[PBEsol on rescaled r2SCAN geometries] added chlorine atom in amorphous Ti42Si8N50, in one cell, at the highest saddle of the easiest endless path, with nearby atoms Ti 2.24, Ti 2.37, Si 2.44, Ti 2.47, N 2.57 Å away, without zero-point energy (remark: not checked against measurements; a most stable site has a host atom moved to another place, and a lower one may have been missed; for H in metallic glasses such barriers are mostly above the measured ones; a learned potential made the glass): diffusion energy barrier = 3.06 eV
[RPBE on rescaled r2SCAN geometries] added chlorine atom in amorphous Ru50Ta50, in one cell, at the highest saddle of the easiest endless path, with nearby atoms Ru 2.24, Ta 2.32, Ta 2.36, Ta 2.37, Ru 2.68, Ta 2.92 Å away, without zero-point energy (remark: not checked against measurements; a site's energy may be too low, if the glass itself settled; an unconverged hop may be higher; for H in metallic glasses such barriers are mostly above the measured ones; a learned potential made the glass): diffusion energy barrier = 2.00 eV